Computed values

1. Mg5Au3 (I4/mcm): r²SCAN G 32 GPa, Young's modulus 85 GPa
2. MnIn36Te18Se17 (P3m1): r2SCAN+rVV10 G 16 GPa, Young's modulus 39 GPa